Compound & Space group & System & Theory & Result \\
\hline
Ba$_2$LaGaTe$_5$ & Cmc2$_1$, No. 36 & - & HSE06 & computed energy gap 1.03 eV \\
TlCoMn$_3$O$_8$ & P$\bar{3}$m1, No. 164 & - & r2SCAN+rVV10 & total magnetic moment per atom 0.00 μB per atom \\
LiErPtSn & P6$_3$mc, No. 186 & - & PBE & heat of formation -0.80 eV per atom \\
vacancy-ordered double perovskite Cs$_2$SnI$_6$ & - & gap: HSE06, wavelength: 589, thickness: 500 & r2SCAN+rVV10 with independent particles and HSE06's gap & independent-particle electronic dielectric constant 4.81 \\